Computed values

Formula  System  Functional  Remark  X-ray absorption onset E_onset at the O K edge (0.25 Mb criterion) [eV]  Center of gravity of the O K-edge absorption from 528 to 548 eV [eV]  Position of the 1st of 3 absorption peaks at the O K edge [eV]  O K-edge NEXAFS peak energy (2nd peak out of 3) [eV]  O K-edge absorption peak energy (3rd of 3 peaks) [eV]
amorphous 1:1:2 indium-gallium-zinc oxide  O atom (of a hydroxyl; neighbours Zn at 2.14 Å (which has 5 O), In at 2.18 Å (6 O), In at 2.37 Å (6 O); H at 0.967 Å; 0.97 Å from the defect) at interstitial H (charge +1; as a hydroxyl; nearest metals Zn at 2.5 Å, Zn at 2.6 Å, In at 2.7 Å, In at 2.8 Å and Ga at 2.9 Å), spectrum broadened by 1 eV, photon energies calibrated using the experimental ZnO peak  r²SCAN with a full core hole  such values missed their lab check; a learned potential made the glass; includes a lasting rearrangement of the glass  533.13  539.16  534.9  538.7  546.5